With DFT-r2SCAN, we obtain for FeNi₄Zn (#12) an average Bader charge of Fe of 0.42 e, an average Bader charge of Ni of -0.17 e and an average Bader charge of Zn of 0.25 e.
Calculations on NiGeAs₄ (#14) with DFT-r2SCAN yield an average Bader charge of Ni of 0.15 e, an average Bader charge of Ge of 0.50 e and an average Bader charge of As of -0.16 e.
Calculations on NiMn₅O₄(BO₃)₂ (#26) with r2SCAN+U yield an average Bader charge of Ni of 1.36 e, an average Bader charge of Mn of 1.66 e, an average Bader charge of B of 2.41 e and an average Bader charge of O of -1.45 e.
Calculations on La₃Fe (#63) with DFT-r2SCAN yield an average Bader charge of La of 0.51 e and an average Bader charge of Fe of -1.53 e.
Calculations on Ca₂AgAu (#26) with DFT-r2SCAN yield an average Bader charge of Ca of 1.37 e, an average Bader charge of Ag of -1.17 e and an average Bader charge of Au of -1.57 e.
With DFT-r2SCAN, we obtain for Nb₅PdAu₄ (#123) an average Bader charge of Nb of 0.98 e, an average Bader charge of Pd of -0.94 e and an average Bader charge of Au of -0.98 e.
With r2SCAN+U, we obtain for TlMoF₆ (#12) an average Bader charge of Tl of 0.95 e, an average Bader charge of Mo of 2.99 e and an average Bader charge of F of -0.66 e.
Calculations on Ra₂YUO₆ (#87) with r2SCAN+U yield an average Bader charge of Ra of 1.61 e, an average Bader charge of Y of 2.22 e, an average Bader charge of U of 2.76 e and an average Bader charge of O of -1.37 e.
With DFT-r2SCAN, we obtain for Cu₆Au₃Ge (#11) an average Bader charge of Cu of 0.22 e, an average Bader charge of Au of -0.47 e and an average Bader charge of Ge of 0.07 e.
Calculations on ordered Ba₀.₅Sr₀.₅Pd₅ (#47) with DFT-r2SCAN yield an average Bader charge of Ba of 1.30 e, an average Bader charge of Sr of 1.44 e and an average Bader charge of Pd of -0.27 e.
With DFT-r2SCAN, we obtain for YRhZnSi2 (I-4m2) an average Bader charge of Y of 1.70 e, an average Bader charge of Rh of -1.07 e, an average Bader charge of Zn of 0.18 e and an average Bader charge of Si of -0.40 e.
Calculations on Bi2InNbO7 (Imma) with DFT-r2SCAN yield an average Bader charge of Bi of 2.01 e, an average Bader charge of In of 1.99 e, an average Bader charge of Nb of 2.91 e and an average Bader charge of O of -1.27 e.
Calculations on CrSiO2 (P2/c) with r2SCAN+U yield an average Bader charge of Cr of 1.80 e, an average Bader charge of Si of 0.95 e and an average Bader charge of O of -1.38 e.
Calculations on MoGaAl (#1) with DFT-r2SCAN yield an average Bader charge of Mo of -0.75 e, an average Bader charge of Ga of -0.50 e and an average Bader charge of Al of 1.25 e.
Calculations on Ba₄HfN₄ (#2) with DFT-r2SCAN yield an average Bader charge of Ba of 1.31 e, an average Bader charge of Hf of 2.13 e and an average Bader charge of N of -1.84 e.
With r2SCAN+rVV10, we obtain for Ba2AgHfSe5 (Cmc21) an average Bader charge of Ag of 0.28 e, an average Bader charge of Ba of 1.44 e, an average Bader charge of Hf of 2.12 e and an average Bader charge of Se of -1.05 e.
Calculations on Nb₃Ru₄Zn (#123) with DFT-r2SCAN yield an average Bader charge of Nb of 1.22 e, an average Bader charge of Ru of -0.98 e and an average Bader charge of Zn of 0.25 e.
With DFT-r2SCAN, we obtain for Hf₄AgAuN₂ (#38) an average Bader charge of Hf of 1.61 e, an average Bader charge of Ag of -0.94 e, an average Bader charge of Au of -1.47 e and an average Bader charge of N of -2.03 e.
With DFT-r2SCAN, we obtain for Ta2Co2GaSb (I-42d) an average Bader charge of Ta of 1.27 e, an average Bader charge of Co of -1.06 e, an average Bader charge of Ga of -0.11 e and an average Bader charge of Sb of -0.31 e.
With DFT-r2SCAN, we obtain for Pu5Ru3 (I4/mcm) an average Bader charge of Pu of 0.83 e and an average Bader charge of Ru of -1.39 e.
With DFT-r2SCAN, we obtain for Ag₃NiSb₃S₈ (#166) an average Bader charge of Ag of 0.52 e, an average Bader charge of Ni of 0.89 e, an average Bader charge of Sb of 1.32 e and an average Bader charge of S of -0.80 e.
Calculations on LaSnTe (#139) with r2SCAN+rVV10 yield an average Bader charge of La of 1.60 e, an average Bader charge of Sn of -0.48 e and an average Bader charge of Te of -1.12 e.
With r2SCAN+U+rVV10, we obtain for KCu2MnCl6 (C2/c) an average Bader charge of K of 0.86 e, an average Bader charge of Cu of 0.87 e, an average Bader charge of Mn of 1.41 e and an average Bader charge of Cl of -0.67 e.
Calculations on CaHf₃N₄ (#194) with DFT-r2SCAN yield an average Bader charge of Ca of 1.38 e, an average Bader charge of Hf of 2.15 e and an average Bader charge of N of -1.96 e.
Calculations on ScRh₄Sn₂ (#166) with DFT-r2SCAN yield an average Bader charge of Sc of 1.58 e, an average Bader charge of Rh of -0.70 e and an average Bader charge of Sn of 0.61 e.
With DFT-r2SCAN, we obtain for CaAg2GaAl (Imm2) an average Bader charge of Ca of 1.43 e, an average Bader charge of Ag of -0.78 e, an average Bader charge of Ga of -0.79 e and an average Bader charge of Al of 0.92 e.
Calculations on NbRhZn (#44) with DFT-r2SCAN yield an average Bader charge of Nb of 1.01 e, an average Bader charge of Rh of -0.94 e and an average Bader charge of Zn of -0.07 e.
With DFT-r2SCAN, we obtain for Sr₂Pd₄PtSn₃ (#115) an average Bader charge of Sr of 1.42 e, an average Bader charge of Pd of -0.71 e, an average Bader charge of Pt of -0.80 e and an average Bader charge of Sn of 0.27 e.
Calculations on Au₂BiP₂ (#12) with DFT-r2SCAN yield an average Bader charge of Au of -0.13 e, an average Bader charge of Bi of 0.56 e and an average Bader charge of P of -0.15 e.
Calculations on Y2FeZn (P4/mmm) with DFT-r2SCAN yield an average Bader charge of Y of 1.41 e, an average Bader charge of Fe of -1.49 e and an average Bader charge of Zn of -1.33 e.
With r2SCAN+rVV10, we obtain for ordered Ta₀.₈Nb₀.₂Se₂ (#160) an average Bader charge of Ta of 1.64 e, an average Bader charge of Nb of 1.52 e and an average Bader charge of Se of -0.81 e.
With DFT-r2SCAN, we obtain for Ca2Au7Ga2 (C2/m) an average Bader charge of Ca of 1.48 e, an average Bader charge of Au of -0.58 e and an average Bader charge of Ga of 0.56 e.